At the r2SCAN+rVV10 level, NbPdSi (P-62m) shows a density of states within about 0.2 eV of the Fermi level of 0.808 states/eV per atom.
According to r2SCAN+D3(BJ)-ATM, Mg4SnGeO8 (F-43m) has a calculated smallest direct gap of 3.425 eV.
According to PET-MAD-S 1.6 (machine-learned potential), antiperovskite Mg3NBi has a formation energy of -0.65 eV per atom.
At the r2SCAN level, Cd3In3P3Se2S (Cm) (at 0.5 GPa) (remark: without LO-TO splitting) shows a highest zone-center phonon frequency of 346 cm⁻¹.
At the B3LYP level, Sr2FeH6 (Fm-3m) shows a calculated smallest direct gap of 4.083 eV.
At the MACE-MPA-0 (machine-learned potential) level, Ca2Au2PSb (P3m1) (at 4 GPa) (remark: without LO-TO splitting) shows a highest zone-center phonon frequency of 212 cm⁻¹.
According to MACE-MPA-0 (machine-learned potential), Au4Zn2Al (I4/mmm) has a shear modulus (Hill average) of 13.75 GPa, a Young's modulus (Hill average) of 39.60 GPa, an elastic constant C11 of 110.4 GPa, an elastic constant C12 of 110.0 GPa, an elastic constant C13 of 109.1 GPa and an elastic constant C33 of 121.6 GPa.
According to optB86b-vdW, Zr2InN (P63/mmc) has a density of states within about 0.2 eV of the Fermi level of 0.416 states/eV per atom.